First-principles data

LAK on r2SCAN geometries gives an O atom (bonded to 2 In and 1 Ga; 2.73 Å from the defect) at an O vacancy (charge +2; the missing O was bonded to 1 In and 2 Ga; nearest metals Ga at 1.6 Å, Ga at 2.1 Å, In at 2.3 Å, In at 3.3 Å and Zn at 3.6 Å) in a-InGaZnO$_{4}$ obtained at a quenching rate of 270 K ps⁻¹ (remark: such values missed their lab check; a learned potential made the glass; includes a lasting rearrangement of the glass) a ¹⁷O quadrupole coupling C_Q (eQV_zz/h) of 3.34 MHz.